Computed values

We ran sX-LDA on KInSTe [Cc] and found that its theoretical smallest direct gap is 2.154 eV.